Computed values

At the r²SCAN0 level, triclinic AcSc$_{7}$In$_{8}$F$_{48}$ (actinium scandium indium fluoride) (P$\bar{1}$) shows a computed E$_{g}$ of 9.44 eV.

According to r²SCAN+U, NaAl7Cr7Sb8TeO48 (Cmm2) has a shear modulus G of 111 GPa and a Young's modulus of 285 GPa.

According to r²SCAN, orthorhombic Be$_{2}$GeSiN$_{4}$ (Pmc2$_{1}$) has a volume per atom of 8.8 Å^3/atom.

According to r²SCAN+U, tetragonal PbNi$_{2}$O$_{3}$ (lead nickel oxide) (P4/nmm) has a ΔE$_{f}$ of -1.20 eV/atom.

According to r²SCAN, tetragonal Co-Ir-Al compound CoIr$_{2}$Al$_{3}$ (P4/mmm) has a shear modulus G of 138 GPa and a Young's modulus of 344 GPa.

According to HSE, monoclinic KBaBi(BO$_{3}$)$_{2}$ (C2/m) has a computed direct band gap of 4.31 eV.

At the r²SCAN+rVV10 level, monoclinic K$_{2}$Ge$_{2}$SiO$_{7}$ (P2$_{1}$) shows a computed E$_{g}$ of 3.87 eV.

According to the study of a defect in HSE06 (with r²SCAN+rVV10's lattice and size correction), Cl$_{S}$ in tetragonal MgCd$_{2}$BeS$_{4}$ (magnesium cadmium beryllium sulfide) (I$\bar{4}$) has a chlorine donor binding energy below the conduction band edge with the HSE06 hybrid functional of 0.19 eV, a defect acceptor charge transition level (CTL) relative to E$_{V}$ from the HSE06 hybrid functional of 3.17 eV and a distance of the deepest charge transition level from the closer band edge, calculated with HSE06 of 0.19 eV.

According to r²SCAN+D4, a (100)-oriented surface of orthorhombic BiOF (Pbcm) has a surface energy γ of 0.34 J m-2.

At the r²SCAN level, tetragonal Pb$_{2}$SnO$_{6}$ (lead tin oxide) (P4$_{2}$/mnm) shows a computed E$_{g}$ of 0.00 eV.

At the r²SCAN level, rhombohedral SnV$_{4}$O$_{12}$ (tin vanadium oxide) (R$\bar{3}$) shows a theoretical density of 3.18 g/cm³, a decomposition energy ΔE$_{d}$ (compound minus competing phases) of 17 meV/atom and an atomisation energy per atom of 5.62 eV/atom.

At the r²SCAN level, MnIrTe4 (P-3m1) shows a maximum local magnetic moment of 3.71 μB, a μ_0M_s of 0.00 T, a magnitude of the spin polarization at the Fermi level of 0.00 % and a FM stabilisation energy against the most favourable competing order of -11 meV per magnetic atom.

At the r²SCAN level, a (20$\bar{1}$)-oriented surface of monoclinic Na$_{2}$SnSe$_{2}$ (sodium tin selenide) (P2/c) (remark: perhaps lowered by a distortion) shows a surface energy γ of 0.15 J m-2.

At the r²SCAN+rVV10 level, rhombohedral Mg$_{3}$Ge$_{2}$Se$_{2}$ (R$\bar{3}$m) shows a theoretical density of 3.84 g/cm³, a decomposition energy ΔE$_{d}$ (compound minus competing phases) of 178 meV/atom and an atomisation energy per atom of 3.45 eV/atom.

At the r²SCAN level, He$_{i}$ in monoclinic La$_{3}$YTi$_{2}$O$_{10}$ (lanthanum yttrium titanium oxide) (Pm) shows an E$_{bind}$ (single He interstitial) of -0.48 eV, a relaxation volume of one He interstitial of 3.8 Å^3 and a ΔM$_{tot}$ of the cell on adding one He atom of 0.00 μB.

According to r²SCAN, orthorhombic Ba-Ni-Ga compound Ba$_{4}$Ni$_{21}$Ga$_{11}$ (Pmm2) has a ΔE$_{f}$ of -0.26 eV/atom.

At the r²SCAN level, monoclinic K$_{3}$Sc$_{3}$Po$_{2}$Se$_{4}$ (C2/m) shows a theoretical density of 4.72 g/cm³ and an atomisation energy per atom of 4.06 eV/atom.

According to a hydrogen-like model (on r²SCAN+rVV10's band mass), N$_{C}$ in monoclinic Ba$_{2}$C$_{3}$ (barium carbide) (C2/m) (remark: a hydrogen-like estimate) has an E$_{C}$ − E$_{D}$ of the dopant of 0.02 eV and a deepest defect energy level (above the VBM or below the CBM, whichever is closer) of 0.02 eV.

At the r²SCAN+rVV10 level, orthorhombic MnCr$_{2}$O$_{5}$ (manganese chromium oxide) (Cmcm) shows a shear modulus G of 100 GPa and a Young's modulus of 257 GPa.

At the HSE level, orthorhombic GaCr$_{2}$RhO$_{6}$ (gallium chromium rhodium oxide) (Pna2$_{1}$) shows a ΔE$_{f}$ of -1.85 eV/atom.

According to r²SCAN+rVV10, a (010)-oriented surface of monoclinic Ir$_{2}$SiS$_{3}$ (Pc) has a surface energy γ of 1.29 J m-2.

At the r²SCAN level, NiPd3Au2Al3 (I4mm) shows a volume per atom of 14.5 Å^3/atom.

According to GGA-PBEsol, Pd2PtAl6 (Immm) has a magnetization M of 0.00 μB per atom.

At the r²SCAN level, monoclinic Na$_{2}$Ba$_{2}$(O$_{2}$)$_{3}$ (P2$_{1}$/c) shows a ΔE$_{f}$ of -1.70 eV/atom.